Simulation summary

Task: estimate the DFT-r2SCAN result for RbAlBiH (No. 160).
Answer: compression modulus 25 GPa

Task: estimate the DFT-PBEsol result for Cd3ZnSe3Te (Pm).
Answer: directional harmonic mean hole mass ⟨1/m_h*⟩⁻¹ 0.177 m0

Task: estimate the rMS-RPBEl result for HfMnCoRh (No. 216) (+1% uniaxial strain along [001]).
Answer: average DOS within approximately ±0.2 eV of the Fermi level 0.378 states/eV per atom, average Fermi velocity 4.205 10⁵ m/s, spin polarization P close to the Fermi level 60.73 % and maximum spin magnetic moment on a single atom 3.817 Bohr magnetons

Task: estimate the DFT-PBEsol result for TiTa4Co5 (P4/mmm).
Answer: lowest optical-branch frequency at the BZ center (negative for an imaginary mode) 46.93 cm-1